| Formula | Symmetry | Functional | Mean atoms-in-molecules (AIM) basin volume for Cu [Å3] | Mean atoms-in-molecules (AIM) basin volume for Au [Å3] | Mean atoms-in-molecules (AIM) basin volume for Ga [Å3] |
|---|---|---|---|---|---|
| monoclinic Cu6Au3Ga | P21/m | DFT-r2SCAN | 11.6 | 17.9 | 13.4 |